First-principles data

wurtzite AlN [P63mc], vanadium (V, which isn't a vacancy) on Al's site, charge +1, spin 1/2, about Cs symmetry, nucleus: V with 4 N at 1.87 to 1.91 Å, part of the defect and with the most spin by DD-PBE0 on HSE06 geometries (remark: sensitive to the k-mesh) -> Voronoi spin population of the atom 0.964 electrons
Co diffusion along the Σ13 (431)[-111] symmetric tilt grain boundary in fcc Cu by GGA-PBEsol (remark: the same calculation in r2SCAN missed its lab check; may depend on the cell's width) -> cobalt interstitial or interstitialcy migration barrier in the [-111] direction 1.56 eV, cobalt interstitial or interstitialcy migration barrier in the [2-57] direction 1.56 eV
the reaction CH2OH* → CH2* + OH* on Al/Cu-terminated η2-CuAl(001) (axes b < c < a) by optB88-vdW//rev-vdW-DF2 (remark: the same calculation in rev-vdW-DF2 missed its lab check) -> reaction barrier measured from the adsorbed reactant 0.60 eV
beta-Si$_3$N$_4$, Rh interstitial, charge -3, atom: N with 4 Si at 1.79 to 1.93 Å, 2.8 Å from the defect by HSE06 ΔSCF on r2SCAN geometries (remark: such values missed their lab check; metastable, as the same atoms form a lower defect) -> N 1s core-level shift relative to the same site in the perfect crystal -3.16 eV, N 1s XPS chemical shift vs. the mean of all nitrogen sites in the defect-free crystal -3.06 eV
InGaZnO4 [P2/m], Li on Zn's site next to Sn on Ga's site, Ga and Zn ordered in rows, charge +1, spin 1/2, about C1 symmetry, nucleus: Zn with 4 O at 1.92 to 1.97 Å, 2.57 Å from the atom with the most spin by HSE (remark: the isotropic part lacks core polarization) -> isotropic hyperfine coupling constant of ⁶⁷Zn -14.7 MHz, b(⁶⁷Zn) (hyperfine convention A∥ = a + 2b) 1.64 MHz
diffusion of the pair of substitutional S and a vacancy on Ru sites along the coincidence interface of RuAl(110) with Si-terminated 3C-SiC(111), 13:20 heterointerface supercell, azimuthal angle 16.1°, misfit strain of 0.8% and -1.3% accommodated in SiC by r²SCAN (remark: this method missed its lab check; an idealized interface) -> migration barrier along [001] 3.80 eV, migration barrier along [1-10] 3.80 eV
dissociation of adsorbed CH$_3$CH$_2$OH into adsorbed CH$_2$CH$_2$OH and H on PF$_3$-precovered Ir(111) (2.9 PF$_3$ per nm²), slab area 1.03 × 10⁻¹⁴ cm² per cell by rev-vdW-DF2 (remark: this method missed its lab check on clean surfaces' barriers) -> reaction barrier measured from the adsorbed reactant 0.64 eV, reverse activation barrier from the separately adsorbed products 0.79 eV, ΔE$_a$,app (covered − clean), with gas-phase reference states -0.04 eV
Nb [Im-3m], Rh on Nb's site by RPBE (remark: the same calculation in PBEsol missed its lab check) -> isotropic elastic dipole (positive for lattice expansion) -5.5 eV
the gas-phase reaction MoO2(acac)2 + cyclo[NHSiH2NHSiH2] → MoO2(NHSiH2NHSiH2OC(CH3)(CHC(O)(CH3)))(acac), second reactant: a molecular model of a silazane ring of two Si; surface modeled: silicon nitride; acac: acetylacetonate by transition-state theory with Eckart tunneling on PBE0-D3(BJ)//ωB97X-D3(BJ) (ωB97X-V for some structures) (remark: not checked against measurements; another of the model's groups binds in the highest saddle, which may lie too low; a structure keeps a stray imaginary mode; part of the path wasn't followed, so the barrier may be higher) -> log10 of the bimolecular rate constant in cm³/(molecule·s) at 100 °C (high-pressure limit) -18.9, log10 of the bimolecular rate constant in cm³/(molecule·s) at 200 °C (high-pressure limit) -18.4, log10 of the bimolecular rate constant in cm³/(molecule·s) at 300 °C (high-pressure limit) -18.0, log10 of the bimolecular rate constant in cm³/(molecule·s) at 400 °C (high-pressure limit) -17.8
N$_2$O adsorbed at Ru(0001) with 3.1 nm⁻² of pre-adsorbed Me-amd, 1.59 nm² cell, Me-amd: N,N'-dimethylacetamidinate by rev-vdW-DF2 (remark: this method missed its lab check on clean surfaces) -> E$_{ad}$ (negative = bound) -1.23 eV
elementary step CH$_3$NH$_2$* + * → CH$_3$NH* + H* on Pt(111) by rev-vdW-DF2 (remark: not checked against measurements) -> ΔE of reaction with adsorbates at infinite separation 0.54 eV
amorphous oxide with a metal composition of In:Ga:Zn = 2:1:3, O atom (bonded to 3 Zn; 2.85 Å from the defect) at an O vacancy holding one H (charge +1; as H on metal; the missing O was bonded to 2 In and 2 Zn; nearest metals Zn at 1.8 Å, In at 2.0 Å, In at 2.5 Å, Zn at 2.7 Å and In at 3.5 Å) by r²SCAN (remark: not checked against measurements; a learned potential made the glass; without the cell's charged background, about 0.2 eV higher per unit of positive charge; with the core hole its sign may differ) -> O 1s binding energy shift in the initial-state approximation, relative to the O mean in the pristine film -0.32 eV, initial-state contribution to the O 1s binding energy shift, referenced to the same atom with no defect present 0.34 eV